## ZrV2Te6 (space group C2/m), sheet, 2 layers
HSE06+D3(BJ) results
remark: doubtful: the k-mesh, or the interpolation on it, may be too coarse
WF: 5.51 eV